Computed values

| formula | system | functional | remark | segregation energy at the most favorable segregation site, referenced to the lowest-energy bulk Cu site (negative means segregation is favorable) [eV] |
|---|---|---|---|---|
| Σ = 13 (320)[001] symmetrical tilt grain boundary decorated with cobalt in face-centred cubic Cu | with 1.45 solute atoms per square nanometre | RPBE | the same calculation in r2SCAN missed its lab check; the solute's site lies off the boundary plane | 0.12 |